According to PET-MAD, NaWMoO₆ in P4mm, tetragonal (temperature: 1200) has a mean linear thermal expansion from 300 K to 1200 K in dynamics under a universal potential of 8.0 10⁻⁶/K and a largest less least expansion among the cell's axes, from 300 K to 1200 K, in dynamics under a universal potential of 2.2 10⁻⁶/K.

At the PET-OMat, by classical dynamics level, U₃Ir₄Ge₄ in Immm, orthorhombic (temperature: 1200) shows a mean linear thermal expansion from 300 K to 1200 K in dynamics under a universal potential of 12.5 10⁻⁶/K.

According to PET-OMat, Gd₃Ni₃Bi₄ in I-43d, cubic (temperature: 1200) has a mean linear thermal expansion from 300 K to 1200 K in dynamics under a universal potential of 17.1 10⁻⁶/K and a largest less least expansion among the cell's axes, from 300 K to 1200 K, in dynamics under a universal potential of 0.0 10⁻⁶/K.

At the PET-OMat, by classical dynamics level, Np3Rh3Ga8 in Imm2 (temperature: 1200) shows a mean linear thermal expansion from 300 K to 1200 K in dynamics under a universal potential of 18.4 10⁻⁶/K.